DFT results

- a-GaZnO (Ga:Zn = 2:1), O vacancy (charge +1; the missing O was bonded to 2 Ga and 2 Zn; nearest metals Ga at 1.8 Å, Zn at 2.1 Å, Ga at 2.4 Å, Zn at 2.5 Å and Ga at 3.4 Å): LAK on r2SCAN geometries (remark: not checked against measurements; a learned potential made the glass; this form is never the stable one in HSE06) standard deviation of the full EPR spectrum due to In, Ga and H hyperfine splittings 127.0 mT, standard deviation of the full EPR spectrum due to In, Ga and H hyperfine splittings excluding the largest-contributing nucleus 3.0 mT, PR_spin (fraction of cell, ≈170 atoms) 0.026
- amorphous oxide with a metal composition of In:Ga:Zn = 1:1:4, O vacancy (charge +1; the missing O was bonded to 2 Ga and 1 Zn; nearest metals Ga at 1.6 Å, Zn at 1.8 Å, Ga at 2.0 Å, Ga at 3.3 Å and Ga at 3.4 Å): HSE06 on r2SCAN geometries (remark: not checked against measurements; a learned potential made the glass; it may ionize in a larger cell; this form is never the stable one in HSE06) standard deviation of the full EPR spectrum due to In, Ga and H hyperfine splittings 68.8 mT, standard deviation of the full EPR spectrum due to In, Ga and H hyperfine splittings excluding the largest-contributing nucleus 34.7 mT, PR_spin (fraction of cell, ≈160 atoms) 0.051
- a-InGaO (In:Ga = 1:2), O vacancy (charge +1; the missing O was bonded to 2 In and 1 Ga; nearest metals Ga at 1.9 Å, In at 2.7 Å, Ga at 3.0 Å, Ga at 3.2 Å and In at 3.2 Å): r²SCAN (remark: not checked against measurements; a learned potential made the glass; it may ionize in a larger cell; this form is never the stable one in HSE06) standard deviation of the full EPR spectrum due to In, Ga and H hyperfine splittings 155.2 mT, standard deviation of the full EPR spectrum due to In, Ga and H hyperfine splittings excluding the largest-contributing nucleus 25.4 mT, PR_spin (fraction of cell, ≈180 atoms) 0.021
- a-GaZnO (Ga:Zn = 1:1), O vacancy holding one H (charge 0; as H on metal; the missing O was bonded to 2 Ga and 1 Zn; nearest metals Zn at 1.8 Å, Ga at 1.9 Å, Ga at 2.1 Å, Zn at 3.4 Å and Ga at 3.5 Å): r²SCAN (remark: not checked against measurements; a learned potential made the glass; this form is never the stable one in HSE06) standard deviation of the full EPR spectrum due to In, Ga and H hyperfine splittings 105.0 mT, standard deviation of the full EPR spectrum due to In, Ga and H hyperfine splittings excluding the largest-contributing nucleus 17.7 mT, PR_spin (fraction of cell, ≈160 atoms) 0.035
- amorphous Ga-Zn oxide (Ga:Zn = 1:5), O vacancy holding one H (charge 0; as H on metal; the missing O was bonded to 1 Ga and 2 Zn; nearest metals Zn at 1.8 Å, Zn at 2.1 Å, Zn at 2.7 Å, Zn at 2.8 Å and Ga at 2.8 Å): LAK on r2SCAN geometries (remark: not checked against measurements; a learned potential made the glass; the structure isn't a minimum in HSE06; this form is never the stable one in HSE06) standard deviation of the full EPR spectrum due to In, Ga and H hyperfine splittings 42.3 mT, standard deviation of the full EPR spectrum due to In, Ga and H hyperfine splittings excluding the largest-contributing nucleus 1.4 mT, PR_spin (fraction of cell, ≈150 atoms) 0.052
- amorphous InGaZnO4, interstitial H (charge 0; as H on metal; nearest metals Zn at 1.7 Å, Ga at 2.4 Å, In at 2.7 Å, Zn at 2.8 Å and Ga at 2.9 Å): r²SCAN (remark: not checked against measurements; a learned potential made the glass; the structure isn't a minimum in HSE06; this form is never the stable one in HSE06) standard deviation of the full EPR spectrum due to In, Ga and H hyperfine splittings 15.6 mT, standard deviation of the full EPR spectrum due to In, Ga and H hyperfine splittings excluding the largest-contributing nucleus 6.3 mT, PR_spin (fraction of cell, ≈170 atoms) 0.036
- amorphous In-Ga-Zn oxide (In:Ga:Zn = 1:2:1), O vacancy (charge +1; the missing O was bonded to 3 In and 1 Ga; nearest metals In at 2.4 Å, In at 2.4 Å, In at 2.6 Å, Ga at 2.9 Å and Zn at 3.1 Å): LAK on r2SCAN geometries (remark: not checked against measurements; a learned potential made the glass; it may ionize in a larger cell; this form is never the stable one in HSE06) standard deviation of the full EPR spectrum due to In, Ga and H hyperfine splittings 557.2 mT, standard deviation of the full EPR spectrum due to In, Ga and H hyperfine splittings excluding the largest-contributing nucleus 55.2 mT, PR_spin (fraction of cell, ≈170 atoms) 0.043
- amorphous oxide with a metal composition of In:Ga:Zn = 1:1:2, O vacancy holding one H (charge 0; as H on metal; the missing O was bonded to 1 Ga and 3 Zn; nearest metals Zn at 1.8 Å, Ga at 1.8 Å, Zn at 2.9 Å, Zn at 3.4 Å and Zn at 3.4 Å): HSE06 on r2SCAN geometries (remark: not checked against measurements; a learned potential made the glass; this form is never the stable one in HSE06) standard deviation of the full EPR spectrum due to In, Ga and H hyperfine splittings 39.8 mT, standard deviation of the full EPR spectrum due to In, Ga and H hyperfine splittings excluding the largest-contributing nucleus 6.1 mT, PR_spin (fraction of cell, ≈160 atoms) 0.041
- am-Ga2O3, O vacancy holding one H (charge 0; as H on metal; the missing O was bonded to 3 Ga; nearest metals Ga at 1.8 Å, Ga at 2.2 Å, Ga at 2.2 Å, Ga at 3.0 Å and Ga at 3.2 Å): HSE06 on r2SCAN geometries (remark: not checked against measurements; a learned potential made the glass; this form is never the stable one in HSE06) standard deviation of the full EPR spectrum due to In, Ga and H hyperfine splittings 171.5 mT, standard deviation of the full EPR spectrum due to In, Ga and H hyperfine splittings excluding the largest-contributing nucleus 49.4 mT, PR_spin (fraction of cell, ≈180 atoms) 0.021
- amorphous In-Zn oxide (In:Zn = 1:3), O vacancy (charge +1; the missing O was bonded to 1 In and 3 Zn; nearest metals Zn at 1.8 Å, Zn at 2.0 Å, Zn at 2.4 Å, In at 2.6 Å and Zn at 3.1 Å): r²SCAN (remark: not checked against measurements; a learned potential made the glass; it may ionize in a larger cell; this form is never the stable one in HSE06) standard deviation of the full EPR spectrum due to In, Ga and H hyperfine splittings 20.2 mT, standard deviation of the full EPR spectrum due to In, Ga and H hyperfine splittings excluding the largest-contributing nucleus 17.3 mT, PR_spin (fraction of cell, ≈150 atoms) 0.114
- amorphous In-Ga-Zn oxide (In:Ga:Zn = 3:2:1), interstitial H (charge 0; as H on metal; nearest metals Zn at 1.7 Å, Zn at 2.3 Å, Ga at 2.9 Å, Ga at 3.2 Å and Ga at 3.3 Å): HSE06 on r2SCAN geometries (remark: not checked against measurements; a learned potential made the glass; the structure isn't a minimum in HSE06; this form is never the stable one in HSE06) standard deviation of the full EPR spectrum due to In, Ga and H hyperfine splittings 16.8 mT, standard deviation of the full EPR spectrum due to In, Ga and H hyperfine splittings excluding the largest-contributing nucleus 3.9 mT, PR_spin (fraction of cell, ≈170 atoms) 0.032
- amorphous Ga-Zn oxide (Ga:Zn = 1:2), interstitial H (charge 0; as H on metal; nearest metals Zn at 1.7 Å, Zn at 1.9 Å, Ga at 2.9 Å, Zn at 3.6 Å and Ga at 3.7 Å): r²SCAN (remark: not checked against measurements; a learned potential made the glass; the structure isn't a minimum in HSE06; this form is never the stable one in HSE06) standard deviation of the full EPR spectrum due to In, Ga and H hyperfine splittings 11.6 mT, standard deviation of the full EPR spectrum due to In, Ga and H hyperfine splittings excluding the largest-contributing nucleus 0.8 mT, PR_spin (fraction of cell, ≈160 atoms) 0.059